Computed values

Calculations on a 2D sheet of NbPt2S3Se3 with PBE+D3(BJ) (remark: doubtful) yield a work function of 5.42 eV. Calculations on a 2D sheet of NbS8Sb2Ta (ε_biax = +1% in plane) with DFT-PBEsol yield a work function of 5.61 eV.